Simulation summary

formula  system  theory  remark  result
the gas-phase insertion RhH(CO)4 + SiH2 → Rh(SiH3)(CO)4  -  r2SCAN-D4//ωB97X-D3(BJ)  the same calculation in ωB97M-V missed its lab check on activation energies; a lower saddle may exist  enthalpy change at 298 K from the separated reactants to the singlet activated complex of step 1 of 2 -56.4 kJ mol⁻¹
gas-phase silylation Ir(EtCp)(cod) + SiH4 → Ir(SiH3)(cod) + EtCpH  EtCpH: 1-ethylcyclopentadiene, cod: 1,5-cyclooctadiene  ωB97M-V//ωB97X-D3(BJ)  not checked against measurements  enthalpy change at 298 K from the separated reactants to the singlet activated complex of step 1 of 2 106.7 kJ mol⁻¹
gas-phase reaction NH3 + Si(OH)3(Si(OH)3) → SiH(OH)3 + Si(OH)3(NH2)  second reactant: a molecular model of an oxygen vacancy, which is an Si-Si bond; surface modeled: silica  PBE0-D3(BJ)//ωB97X-D3(BJ)  not checked against measurements; another of the model's groups binds in the highest saddle, which may lie too low; one step's saddle wasn't found in DFT  enthalpy change at 298 K from the separated reactants to the singlet activated complex of step 1 of 2 75.1 kJ mol⁻¹
gas-phase reaction Hf(CH3O)(MeCp)2(CH3) + cyclo[NHSiH2NHSiH2] → Hf(NHSiH2NHSiH2OCH3)(MeCp)2(CH3)  second reactant: a molecular model of a silazane ring of two Si; surface modeled: silicon nitride  r2SCAN-D4//ωB97X-D3(BJ)  not checked against measurements; a structure keeps a stray imaginary mode  enthalpy change at 298 K from the separated reactants to the singlet activated complex of step 1 of 2 -4.9 kJ mol⁻¹
vapor-phase ligand metathesis of MoO2Br2 with BCl3 giving MoO2BrCl and BBrCl2  -  CCSD(T)//ωB97X-D3(BJ)  not checked against measurements; its basis overbinds saddles with such heavy atoms, so the barrier is probably too low  enthalpy change at 298 K from the separated reactants to the singlet activated complex of step 2 of 2 43.8 kJ mol⁻¹
addition MoO2Br2(g) + HCHO(g) → Mo(HCOO)(OH)Br2(g)  -  r2SCAN-D4//ωB97X-D3(BJ)  not checked against measurements  enthalpy change at 298 K from the separated reactants to the singlet activated complex of step 2 of 2 169.2 kJ mol⁻¹
the gas-phase protolysis Pt(MeCp)(CH3)3 + HI → Pt(MeCp)(CH3)2I + CH4  -  PW6B95-D3(BJ)//ωB97X-D3(BJ)  the same calculation in ωB97M-V missed its lab check on activation energies  enthalpy change at 298 K from the separated reactants to the singlet activated complex of step 2 of 2 60.0 kJ mol⁻¹
reaction of NbI5 with N2H4 to form Nb(NH2NH)I4 and HI in the gas phase  -  PBE0-D3(BJ)//ωB97X-D3(BJ)  the same calculation in ωB97M-V missed its lab check on activation energies  enthalpy change at 298 K from the separated reactants to the singlet activated complex of step 1 of 2 -59.0 kJ mol⁻¹
vapor-phase ligand metathesis of WO2Cl2 with AlH3 giving WH(O)2Cl and AlH2Cl  -  r2SCAN-D4//ωB97X-D3(BJ)  not checked against measurements  enthalpy change at 298 K from the separated reactants to the singlet activated complex of step 2 of 2 -84.9 kJ mol⁻¹
oxidative addition reaction NiCl2 + Si2H6 → Ni(SiH3)2Cl2 in the gas phase  -  PW6B95-D3(BJ)//ωB97X-D3(BJ)  the same calculation in ωB97M-V missed its lab check on activation energies; spin-contaminated; part of the path wasn't followed, so the barrier may be higher  enthalpy of the singlet transition state relative to the separated reactants at 298 K 8.9 kJ mol⁻¹
gas-phase protolysis MoH2Cp2 + N2H4 → MoH(NH2NH)Cp2 + H2  -  r2SCAN-D4//ωB97X-D3(BJ)  the same calculation in ωB97M-V missed its lab check on activation energies; one step's saddle wasn't found in DFT  enthalpy change at 298 K from the separated reactants to the singlet activated complex of step 1 of 2 242.4 kJ mol⁻¹
the gas-phase reaction Zr(N(CH3)2)4 + cyclo[NHSiH2NHSiH2] → Zr(NHSiH2NHSiH2N(CH3)2)(N(CH3)2)3  second reactant: a molecular model of a silazane ring of two Si; surface modeled: silicon nitride  PBE0-D3(BJ)//ωB97X-D3(BJ)  not checked against measurements; a structure keeps a stray imaginary mode  enthalpy change at 298 K from the separated reactants to the singlet activated complex of step 2 of 2 -75.5 kJ mol⁻¹
gas-phase protolysis Ru(dmpd)2 + HCl → Ru(dmpd)Cl + Hdmpd  Hdmpd: 2,4-dimethyl-1,3-pentadiene, dmpd: 2,4-dimethylpentadienyl  ωB97M-V//ωB97X-D3(BJ)  this method missed its lab check on activation energies  enthalpy change at 298 K from the separated reactants to the singlet activated complex of step 1 of 2 32.3 kJ mol⁻¹
the gas-phase ligand exchange Ru(EtCp)2 + Al(CH3)3 → Ru(EtCp)(CH3) + Al(EtCp)(CH3)2  -  PW6B95-D3(BJ)//ωB97X-D3(BJ)  not checked against measurements  enthalpy change at 298 K from the separated reactants to the singlet activated complex of step 1 of 2 127.9 kJ mol⁻¹
gas-phase formation of Pt(SiH3)Cl(CO)2 and HCl from PtCl2(CO)2 and SiH4 by silylation  -  r2SCAN-D4//ωB97X-D3(BJ)  not checked against measurements  enthalpy change at 298 K from the separated reactants to the singlet activated complex of step 2 of 2 87.8 kJ mol⁻¹
gas-phase oxygen transfer Ir(acac)(CO)2 + N2O → IrO(acac)(CO)2 + N2  acac: acetylacetonate  PW6B95-D3(BJ)//ωB97X-D3(BJ)  the same calculation in ωB97M-V missed its lab check on activation energies  enthalpy change at 298 K from the separated reactants to the singlet activated complex of step 1 of 2 180.7 kJ mol⁻¹